Computed values

## La4Sc3AlO12 (P-1)
r²SCAN results
rigidity modulus: 90 GPa
tensile modulus: 230 GPa

## La16As2O16Te3Se2 (Immm)
r2SCAN+rVV10 results
rigidity modulus: 30 GPa
tensile modulus: 79 GPa

## ScAsS3 (Pnma)
r²SCAN results
rigidity modulus: 33 GPa
tensile modulus: 85 GPa

## Si26C27P (F-43m)
r²SCAN results
rigidity modulus: 194 GPa
tensile modulus: 453 GPa

## Pt3SeS2 (C2/c)
r²SCAN results
rigidity modulus: 31 GPa
tensile modulus: 87 GPa

## Sb2Te (P-3m1)
r2SCAN+D4 results
rigidity modulus: 13 GPa
tensile modulus: 36 GPa

## MnNiAl4 (I41/amd)
r²SCAN results
rigidity modulus: 74 GPa
tensile modulus: 185 GPa

## KRaHgAs (F-43m)
r2SCAN+rVV10 results
rigidity modulus: 16 GPa
tensile modulus: 40 GPa

## SrCr2VO6 (Cmc21)
r2SCAN+U results
rigidity modulus: 56 GPa
tensile modulus: 144 GPa

## RbNiN2 (P4/mmm)
r²SCAN results
rigidity modulus: 23 GPa
tensile modulus: 59 GPa

## Ta2V4O9 (Pbcn)
r2SCAN+U results
rigidity modulus: 73 GPa
tensile modulus: 191 GPa

## RhGa8 (I4/mcm)
r²SCAN results
rigidity modulus: 32 GPa
tensile modulus: 86 GPa

## Ti2MoC2N (P-3m1)
r²SCAN results
rigidity modulus: 204 GPa
tensile modulus: 499 GPa

## Co2Sn3Te3 (R-3)
r²SCAN results
rigidity modulus: 55 GPa
tensile modulus: 133 GPa

## YSc2N3 (P-3m1)
r²SCAN results
rigidity modulus: 147 GPa
tensile modulus: 353 GPa

## lutetium hydride oxide (LuHO) (F-43m)
r²SCAN results
rigidity modulus: 85 GPa
tensile modulus: 214 GPa